We ran r2SCAN on Mg4Au3Al (space group R-3m) and found that its formation energy is -0.47 eV per atom.
We ran PBEsol on In2Ga3As2Bi3 (space group Imm2, no. 44) ((001) in-plane biaxial strain of -1.5%) and found that its volume is 29.8 Å³ per atom.
When AlIn2Sb3 (space group Imm2) (+1% uniaxial strain along [100]) is calculated with HSE06, the density of states within about 0.4 eV of the Fermi level is 0.287 states/eV per atom.
We ran rev-vdW-DF2 on La2GeBr2 (space group P-3m1) and found that its volume is 33.1 Å³ per atom.